First-principles data

YRhAu2 [I4/mmm] by DFT (PBEsol) -> bulk modulus B_0 151 GPa